{"compound": "Cs4V2O7", "space_group": "C2/m", "method": "DFT (r2SCAN)", "hole effective mass at 5 degrees from the crystallographic a direction [mₑ]": 6.5, "m*_h,b [mₑ]": 13}